DFT results

formula & space group & system & functional & remark & result \\
\hline
Mn2FeGa & F-43m & -1% biaxial strain in the (001) plane & HSE12 & doubtful & atomic volume 15.6 Å³ per atom \\
CaZn3O4 & R3m & - & PBEsol & - & orientationally averaged effective hole mass (harmonic average) 1.024 mₑ \\
ordered Rb$_{0.5}$Li$_{0.5}$Cl & P4/nmm & - & LDA & - & average ε$_∞$ 2.620; direction-averaged n(0) 1.619; optical birefringence (extraordinary minus ordinary) -0.020 \\
eta-Ti$_3$N$_2$ & - & - & PBEsol & without LO-TO splitting & highest optical phonon frequency at Γ 562 cm-1 \\
ordered W$_{1.5}$Mo$_{3.5}$Ta & Immm & - & rev-vdW-DF2 & doubtful: it includes the strain energy of another functional's geometry & E$_f$ -0.10 eV per atom \\
TaCuAg & P4/nmm & - & PET-OMat-S (machine-learned potential) & without LO-TO splitting & highest optical phonon frequency at Γ 204 cm-1 \\
AlBNAs & R3m & biaxial ε$_∥$ = -1%, (11$\bar{2}$0) plane & PBEsol & - & strain-induced change in total energy 2.991 meV atom⁻¹; average in-plane stress (σ$_{xx}$ + σ$_{yy}$)/2 (tensile > 0) -3.827 GPa \\
Sc$_5$Al$_2$N$_7$ & R$\bar{3}$m & biaxial ε$_∥$ = +1.5%, (0001) plane & optB86b-vdW & - & calculated electronic band gap 0.27 eV \\